Computed values

Ba2SrBi2 (space group P-3m1, No. 164)
functional: RPA@r²SCAN
formation enthalpy: -1.1 eV per atom

Ag2Ga2S3Se (space group R3m, No. 160)
functional: BEEF-vdW
formation enthalpy: -0.1 eV per atom

Tl2PdHgF6 (space group C2/m, No. 12)
functional: mBEEF
remark: doubtful: it includes the strain energy of another functional's geometry
formation enthalpy: -1.7 eV per atom

Mg2ZrIn (space group P4/mmm, No. 123)
functional: HSE06
formation enthalpy: -0.1 eV per atom

SrCaMgTeO6 (space group Cm, No. 8)
functional: PBEsol
formation enthalpy: -2.4 eV per atom

PbLaLiSeTe2 (space group Cmcm, No. 63)
functional: r2SCAN
formation enthalpy: -1.3 eV per atom

kesterite Ag2ZnSnS4
functional: AM05
formation enthalpy: -0.3 eV per atom

LiSc2O3H (space group Immm, No. 71)
functional: r2SCAN
formation enthalpy: -2.7 eV per atom